At the r2SCAN meta-GGA level, hydrogen incorporated on the arsenic sublattice in c-BAs (charge -1, 1 unpaired electron, H relaxed off the site) shows a minimum hydrogen–boron separation within the combined coordination environment of H and its starting site of 1.19 Å, a longitudinal spring constant between hydrogen and its nearest boron atom among the neighbors of its relaxed and initial positions of 21.3 eV/Å², a minimum hydrogen–arsenic separation within the combined coordination environment of H and its starting site of 2.67 Å, a longitudinal spring constant between hydrogen and its nearest arsenic atom among the neighbors of its relaxed and initial positions of 1.1 eV/Å², a H–B distance for the 2nd to 3rd nearest B atoms among the neighbors of H and of its initial site of 2.68 Å and a spring constant for stretching between hydrogen and each of the 2nd through 3rd closest boron atoms adjacent to it or to its initial position of 0.1 eV/Å².